With HSE06 ΔSCF on r²SCAN+rVV10 geometries, we obtain for a Zr atom (in C9H17N2Zr; bonded to 2 N and 5 C, and to O of the surface) of the adsorbed product of the step O-H* + ZrCp(NMe2)3 → O-Zr(C5H5)(NMe2)2* + HNMe2 on Ge(100)-(2×1), with one OH and one H on each dimer, and every OH on the same side of the row (coverage 0.78 per nm²) (remark: not checked against measurements; the product may have lower forms; less sure for a transition metal in a compound) a shift in Zr 3d5/2 binding energy from Zr bonded to 3 N and 5 C in gas-phase ZrCp(NMe2)3 of -0.26 eV.

With PBEsol ΔSCF on r²SCAN+rVV10 geometries, we obtain for a surface Zr atom (bonded to 6 O, and to N of the adsorbate; 1.6 Å below the adsorbate-free surface's top heavy atom) beside intact adsorbed NF3 on hydroxylated (-111) face of monoclinic-phase ZrO2 bearing 4.5 bridging OH groups per square nanometer (coverage 0.75 per nm²) (remark: its lab check passed, but had no case like this; at best metastable, as a reacted form is lower; less sure for a transition metal in a compound) a Zr 3d5/2 CLS relative to the substrate component of -0.21 eV.

With PBEsol ΔSCF on r²SCAN+rVV10 geometries, we obtain for a Zr atom (bonded to 4 N, and to O of the surface) of intact adsorbed Zr(NMe2)4 on bare MgO(100) (coverage 0.71 per nm²) (remark: not checked against measurements; less sure for a transition metal in a compound) a core-level binding-energy shift of Zr 3d5/2 with respect to Zr bonded to 4 N in Zr(NMe2)4 vapor of -0.15 eV.

With r²SCAN ΔSCF on r²SCAN+rVV10 geometries, we obtain for a Zr atom (bonded to 4 N, and to N of the surface) of intact adsorbed Zr(NMe2)4 on Si(100)-(2×1) with every dimer capped by one NH2 and one H, the NH2 groups aligned on one side of the row (coverage 0.85 per nm²) (remark: not checked against measurements; less sure for a transition metal in a compound) a core-level binding-energy shift of Zr 3d5/2 with respect to Zr bonded to 4 N in Zr(NMe2)4 vapor of -0.98 eV, an initial-state part of the Zr 3d5/2 shift (relative to Zr bonded to 4 N in gaseous Zr(NMe2)4) of 0.07 eV and a final-state (screening) part of the Zr 3d5/2 shift (relative to Zr bonded to 4 N in gaseous Zr(NMe2)4) of -1.05 eV.

With PBEsol ΔSCF on r²SCAN+rVV10 geometries, we obtain for a Zr atom (in C11H24N3Zr; bonded to 3 N and 5 C, and to O of the surface) of reacted ZrCp(NMe2)3 (turned into C11H24N3Zr (with H from the slab, on O)) on hydroxylated anatase TiO2(001), with 4.7 terminal OH per nm² (coverage 0.78 per nm²) (remark: not checked against measurements; the real surface's full reconstruction is left out; other products may be lower; less sure for a transition metal in a compound) a shift in Zr 3d5/2 binding energy from Zr bonded to 3 N and 5 C in gas-phase ZrCp(NMe2)3 of 0.43 eV.